Computed values

Task: estimate the r2SCAN result for Ni₃Co₂ intermetallic (Cmmm) (remark: without LO-TO splitting).
Answer: highest optical phonon frequency at Γ 337 cm⁻¹

Q: What does TASK give for Ti₂Rh₂In intermetallic (P4/mbm) (on the lattice of Ti2Co2In)?
A: The mean density of states in a window of roughly ±0.2 eV centred on EF is 0.565 states/eV per atom.

Q: What does MACE-MPA-0 (machine-learned potential) give for Sc₂InTe (scandium indium telluride) (R3̄m) (remark: without LO-TO splitting)?
A: The highest optical phonon frequency at Γ is 202 cm⁻¹.

Task: estimate the LAK result for Au2GaAsSe4 (I-4).
Answer: calculated Eg (direct) 1.143 eV